Calculated properties

gaseous Co(CO)(NO)(N2), name: carbonyl(dinitrogen)(nitrosyl)cobalt | binary-encounter-Bethe (BEB) theory on Hartree-Fock orbitals with an ωB97M-V threshold (remark: not checked against measurements; its ionization threshold is unsure; Hartree-Fock's electronic state may differ from DFT's; spin-contaminated) | Maxwellian electron-impact ionization rate coefficient at T_e = 2 eV: 3.1e-16 m³/s | Maxwellian electron-impact ionization rate coefficient at T_e = 3 eV: 1.8e-15 m³/s | Maxwellian electron-impact ionization rate coefficient at T_e = 5 eV: 1e-14 m³/s | Maxwellian electron-impact ionization rate coefficient at T_e = 10 eV: 5.6e-14 m³/s
gaseous InH2(SiMe3), name: dihydrido(trimethylsilyl)indium | binary-encounter-Bethe (BEB) theory on Hartree-Fock orbitals with an ωB97M-V threshold (remark: not checked against measurements) | Maxwellian electron-impact ionization rate coefficient at T_e = 2 eV: 6e-16 m³/s | Maxwellian electron-impact ionization rate coefficient at T_e = 3 eV: 4.2e-15 m³/s | Maxwellian electron-impact ionization rate coefficient at T_e = 5 eV: 2.5e-14 m³/s | Maxwellian electron-impact ionization rate coefficient at T_e = 10 eV: 1.2e-13 m³/s
gaseous GeH2F, name: fluorogermyl radical | binary-encounter-Bethe (BEB) theory on Hartree-Fock orbitals with an ωB97M-V threshold (remark: not checked against measurements) | Maxwellian electron-impact ionization rate coefficient at T_e = 2 eV: 1.5e-16 m³/s | Maxwellian electron-impact ionization rate coefficient at T_e = 3 eV: 1.1e-15 m³/s | Maxwellian electron-impact ionization rate coefficient at T_e = 5 eV: 6.5e-15 m³/s | Maxwellian electron-impact ionization rate coefficient at T_e = 10 eV: 3.3e-14 m³/s
gaseous NbF5(AsH3), name: (arsine)pentafluoroniobium | binary-encounter-Bethe (BEB) theory on Hartree-Fock orbitals with an ωB97M-V threshold (remark: not checked against measurements; Hartree-Fock's electronic state may differ from DFT's) | Maxwellian electron-impact ionization rate coefficient at T_e = 2 eV: 6.6e-17 m³/s | Maxwellian electron-impact ionization rate coefficient at T_e = 3 eV: 7.8e-16 m³/s | Maxwellian electron-impact ionization rate coefficient at T_e = 5 eV: 7.5e-15 m³/s | Maxwellian electron-impact ionization rate coefficient at T_e = 10 eV: 5.4e-14 m³/s
gaseous (CH2SiCl2)2, name: 1,1,3,3-tetrachloro-1,3-disilacyclobutane | binary-encounter-Bethe (BEB) theory on Hartree-Fock orbitals with an ωB97M-V threshold (remark: not checked against measurements) | Maxwellian electron-impact ionization rate coefficient at T_e = 2 eV: 2.9e-16 m³/s | Maxwellian electron-impact ionization rate coefficient at T_e = 3 eV: 3.1e-15 m³/s | Maxwellian electron-impact ionization rate coefficient at T_e = 5 eV: 2.4e-14 m³/s | Maxwellian electron-impact ionization rate coefficient at T_e = 10 eV: 1.4e-13 m³/s
gaseous LaCl2I, name: dichloroiodolanthanum | binary-encounter-Bethe (BEB) theory on Hartree-Fock orbitals with an ωB97M-V threshold (remark: not checked against measurements; Hartree-Fock's electronic state may differ from DFT's) | Maxwellian electron-impact ionization rate coefficient at T_e = 2 eV: 6e-16 m³/s | Maxwellian electron-impact ionization rate coefficient at T_e = 3 eV: 4.8e-15 m³/s | Maxwellian electron-impact ionization rate coefficient at T_e = 5 eV: 2.9e-14 m³/s | Maxwellian electron-impact ionization rate coefficient at T_e = 10 eV: 1.3e-13 m³/s
gaseous Ga(NHMe)3, name: tris(methylamido)gallium | binary-encounter-Bethe (BEB) theory on Hartree-Fock orbitals with an ωB97M-V threshold (remark: not checked against measurements) | Maxwellian electron-impact ionization rate coefficient at T_e = 2 eV: 7.6e-16 m³/s | Maxwellian electron-impact ionization rate coefficient at T_e = 3 eV: 4.8e-15 m³/s | Maxwellian electron-impact ionization rate coefficient at T_e = 5 eV: 2.7e-14 m³/s | Maxwellian electron-impact ionization rate coefficient at T_e = 10 eV: 1.3e-13 m³/s
gaseous AlMe2(vinyl), name: dimethyl(vinyl)aluminium | binary-encounter-Bethe (BEB) theory on Hartree-Fock orbitals with an ωB97M-V threshold (remark: not checked against measurements) | Maxwellian electron-impact ionization rate coefficient at T_e = 2 eV: 3.5e-16 m³/s | Maxwellian electron-impact ionization rate coefficient at T_e = 3 eV: 2.9e-15 m³/s | Maxwellian electron-impact ionization rate coefficient at T_e = 5 eV: 1.9e-14 m³/s | Maxwellian electron-impact ionization rate coefficient at T_e = 10 eV: 1e-13 m³/s
gaseous RuO3F, name: fluorotrioxoruthenium | binary-encounter-Bethe (BEB) theory on Hartree-Fock orbitals with an ωB97M-V threshold (remark: not checked against measurements; its ionization threshold is unsure; Hartree-Fock's electronic state may differ from DFT's) | Maxwellian electron-impact ionization rate coefficient at T_e = 2 eV: 3.6e-17 m³/s | Maxwellian electron-impact ionization rate coefficient at T_e = 3 eV: 4.5e-16 m³/s | Maxwellian electron-impact ionization rate coefficient at T_e = 5 eV: 4.5e-15 m³/s | Maxwellian electron-impact ionization rate coefficient at T_e = 10 eV: 3.4e-14 m³/s
gaseous SnH3(NHMe), name: trihydrido(methylamido)tin | binary-encounter-Bethe (BEB) theory on Hartree-Fock orbitals with an ωB97M-V threshold (remark: not checked against measurements) | Maxwellian electron-impact ionization rate coefficient at T_e = 2 eV: 3.5e-16 m³/s | Maxwellian electron-impact ionization rate coefficient at T_e = 3 eV: 2.6e-15 m³/s | Maxwellian electron-impact ionization rate coefficient at T_e = 5 eV: 1.6e-14 m³/s | Maxwellian electron-impact ionization rate coefficient at T_e = 10 eV: 7.7e-14 m³/s
gaseous SnH(NH2), name: amidohydridotin | binary-encounter-Bethe (BEB) theory on Hartree-Fock orbitals with an ωB97M-V threshold (remark: not checked against measurements) | Maxwellian electron-impact ionization rate coefficient at T_e = 2 eV: 5.1e-16 m³/s | Maxwellian electron-impact ionization rate coefficient at T_e = 3 eV: 3.2e-15 m³/s | Maxwellian electron-impact ionization rate coefficient at T_e = 5 eV: 1.6e-14 m³/s | Maxwellian electron-impact ionization rate coefficient at T_e = 10 eV: 6.7e-14 m³/s
gaseous VCl3(SH), name: trichloro(sulfanyl)vanadium | binary-encounter-Bethe (BEB) theory on Hartree-Fock orbitals with an ωB97M-V threshold (remark: not checked against measurements; its ionization threshold is unsure; Hartree-Fock's electronic state may differ from DFT's) | Maxwellian electron-impact ionization rate coefficient at T_e = 2 eV: 2.5e-16 m³/s | Maxwellian electron-impact ionization rate coefficient at T_e = 3 eV: 2.4e-15 m³/s | Maxwellian electron-impact ionization rate coefficient at T_e = 5 eV: 1.8e-14 m³/s | Maxwellian electron-impact ionization rate coefficient at T_e = 10 eV: 1e-13 m³/s